Compound  Symmetry  Case  Theory  Remark  Result  measured
RuPtO4  Cmmm  -  optPBE-vdW  -  E_f -1.0 eV atom⁻¹  -
IrN2  P21/c  +1.2% uniaxial strain along [010]  rVV10  -  computed electronic band gap 0.5 eV  -
RbFeO6Cl  P312  -  PBE0  -  net magnetic moment μ 0.2 μB per atom  -
Ba2NBr  R-3m  -  GGA-PBEsol  -  softest optical mode frequency at q = 0 (negative if unstable) 58.07 cm-1  -
BeCdPb2P4  I-4  at the lattice parameters of BeCdSn2P4  PBE0  -  computed minimum direct band gap 1.256 eV  -
ordered LiAl0.5In0.5Se0.5S1.5  P1  -  GGA-PBEsol  -  cell volume per atom 22 Å3/atom  -
BaZn2Al  R-3m  -  HSE  without LO-TO splitting  top zone-centre optical mode 262 cm-1  -
moganite (SiO2)  C2/c  +1.5% biaxial strain in the (010) plane, other dimensions held  r²SCAN  -  static ε_r 4  unstrained SiO2 (phase not stated): static permittivity 3.9
Co2VSi2  I4/mmm  -  PET-OMat-S (machine-learned potential)  -  E_f -0.4 eV atom⁻¹  -
Zr5VC2N4  P-6m2  -  r²SCAN  -  E_f -1.3 eV atom⁻¹  -
In5N2PSb2  Imm2  -  WC  -  N(E) within ~0.4 eV of E_F 0.168 states/eV per atom  -
Pt4CuAl3  P4/mmm  -  LDA  -  N(E) within ~0.2 eV of E_F 0.266 states/eV per atom  -